{"compound": "CdCl₂", "system": "ultrathin sheet, two layers, turned 180°, Cl over a deeper Cl", "method": "HSE03", "EA [eV]": 3.85}
{"compound": "SbGaSe2S", "system": "sheet, two layers, turned 180°, Se over S", "method": "HSEsol", "remark": "doubtful", "EA [eV]": 4.75}
{"compound": "PbI₂", "system": "ultrathin sheet, two layers, parallel, I over a deeper I", "method": "LDA", "EA [eV]": 4.07}
{"compound": "BiSbSTe₂", "system": "ultrathin sheet, two layers, parallel, Te over Te", "method": "PBE+D3(BJ)", "remark": "doubtful", "EA [eV]": 4.30}
{"compound": "WS2", "system": "sheet, two layers, turned 180°, S over W", "method": "LDA", "EA [eV]": 4.21}
{"compound": "ordered InSe₀.₅S₀.₅", "system": "ultrathin sheet", "method": "HSE06@PBE", "remark": "doubtful", "EA [eV]": 4.09}
{"compound": "GaSe", "system": "sheet, two layers, turned 180°, Se over a hollow", "method": "vdW-DF-cx", "EA [eV]": 3.94}
{"compound": "SnS₂", "system": "ultrathin sheet, two layers, turned 180°, S over S", "method": "PBE+D3(BJ)", "EA [eV]": 5.29}
{"compound": "BiSbSe₂Te", "system": "ultrathin sheet", "method": "PBE+D3", "EA [eV]": 4.63}
{"compound": "InSe", "system": "ultrathin sheet, two layers, parallel, Se over Se", "method": "PBEsol+D3(BJ)", "EA [eV]": 4.42}
{"compound": "MoSe2", "system": "sheet, two layers, turned 180°, Se over Mo", "method": "PBE+SOC", "EA [eV]": 3.91}
{"compound": "Sb₂Te₃", "system": "ultrathin sheet, two layers, turned 180°, Te over Te", "method": "r2SCAN", "EA [eV]": 4.08}